DFT results

formula & symmetry & case & theory & remark & result \\
\hline
InAlAsBi & No. 6 & In_Al^× (site 1 of 2), 32-atom host supercell, chemical potentials taken from the elemental phases & PW91 & doubtful: it includes the strain energy of another functional's geometry & defect formation energy 0.31 eV \\
CoCuAs4 & P-1 & - & PW91 & - & density of states within about 0.2 eV of the Fermi level 0.280 states/eV per atom \\
InCr2FeO4Cl4 & - & free-standing 2D crystal & RPBE & not the ground state; doubtful: it includes the strain energy of another functional's geometry & energy of mixing from InCr3O4Cl4 and InFe3O4Cl4 as such sheets 5.559 meV/atom \\
Sr2HfRuO6 & No. 87 & F_O (6-fold site), dopant: F, 16.7% & DFT (LDA) & - & lattice constant a 5.586 Å; lattice constant c 8.088 Å; mean distance from the doped site to its 2 nearest neighbours 2.114 Å; change in volume per atom 2.357 % \\